First-principles data

r²SCAN predicts that Sc at the Σ3 (112)[1-10] symmetric tilt grain boundary in bcc Mo (one solute atom per 0.73 nm²) (remark: not checked against measurements) has a surface binding energy of the solute relative to a substitutional site in bulk Mo, negative for binding, at the most stable site on either fracture surface of -1.20 eV.